Simulation summary

## PdZnIn in Cmcm, No. 63
r2SCAN meta-GGA results
magnitude of the Zn quadrupole coupling constant: 25.0 MHz
highest ν_NQR(Zn): 7.36 MHz
electric field gradient Vzz at In: -7.34 ×10²¹ V/m²
EFG asymmetry parameter η at the In site: 0.51
magnitude of the In quadrupole coupling constant: 137 MHz
highest ν_NQR(In): 22.4 MHz

## WC-type ruthenium monoboride
r2SCAN meta-GGA results
magnitude of the B quadrupole coupling constant: 0.210 MHz
highest ν_NQR(B): 0.105 MHz